With MACE-MPA-0 (machine-learned potential), we obtain for AgCu2Al [F-43m] a V/N of 14.1 Å^3/atom.
Calculations on ordered Sc0.6Al0.4N [I4/mmm] with BLYP yield a calculated smallest valence-to-conduction band gap at the same k-point of 0.381 eV.
With PBE, we obtain for MnPt2Co [P3m1] (remark: not the ground state) a magnetic moment per atom of 1.45 μ_B/atom.
Calculations on Ge3C [P-4m2] with PBEsol yield a V/N of 16.9 Å^3/atom.